Calculated properties

OrbMol (a learned potential, on PBE0 structures) predicts that H3Ge–Cl bond activation via SiHCl insertion has an insertion TS energy relative to isolated reactants of -0.74 kJ/mol and a ΔEr of -213.84 kJ/mol.